At the DD-RSH-CAM level, a K dopant on a Zn site in indium gallium zinc oxide (ZnInGaO4) (R3m) (remark: a lower state may be missing; this method missed its lab check on levels) shows a ZPL energy for electron capture by the 0 charge state of 2.42 eV, a Franck–Condon relaxation energy on electron trapping by the 0 charge state of 1.30 eV, an average phonon energy ⟨ħω⟩ for electron trapping at a defect of charge 0 of 45 meV, a lower-bound Huang-Rhys factor for capture of an electron by the defect with charge 0 of 28.9, a classical ΔE$_b$ for nonradiative electron capture at charge 0 of 0.24 eV and a luminescence peak if a centre of charge 0 captures an electron radiatively of 1.12 eV.

At the r2SCAN-D4//ωB97X-D3(BJ) level, gaseous CCl2BrI (name: bromodichloroiodomethane) (remark: this method's mean absolute error is over its lab check's limit) shows a vertical ionisation energy (VIE) of 9.38 eV.

At the r2SCAN+rVV10 level, an unsupported 8-cation-layer (111) slab cleaved from ferroelectric o-HfO$_2$ (Pca21) (bulk polarization along c, pristine surfaces) (remark: not checked against measurements) shows a ⟨M–O⟩ bond length of 2-coordinated O at the positive polar (P⁺) termination of 2.04 Å, a mean Bader charge of 2-coordinate oxygen at the positively polarised face of -1.31 e, a ⟨M–O⟩ bond length of 3-coordinated O at the positive polar (P⁺) termination of 2.14 Å, a mean Bader charge of 3-coordinate oxygen at the positively polarised face of -1.34 e, a ⟨M–O⟩ bond length of 4-coordinated O at the positive polar (P⁺) termination of 2.17 Å and a mean Bader charge of 4-coordinate oxygen at the positively polarised face of -1.34 e.

According to PBEsol + Landauer transport, the fcc Cu(111) / CsCl-type OsSi(110) junction (listed from the bottom up, matched at 18:8 surface cells, strained by up to 1.5%, close-packed rows parallel) (remark: the same calculation in r2SCAN missed its lab check on sharp joins of pure metals; an idealized interface) has a Sharvin-corrected specific resistance of 4.55 fΩ m², a mean electron reflection probability for incidence from the lower Cu of 85.2 %, a mean electron reflection probability, upper OsSi side of 65.1 % and a Landauer conductance per unit cross-sectional area of 0.1652 ×10¹⁵ S/m².